Calculated properties

- amorphous InGaZnO4 (cooled at 3 K/ps), In atom (bonded to 6 O at 2.01 to 2.29 Å), defect-free, quenched sample 8: r²SCAN (remark: such values missed their lab check, which had only other elements; a learned potential made the glass) quadrupole coupling C_Q of ¹¹⁵In -306 MHz, field-gradient asymmetry η 0.20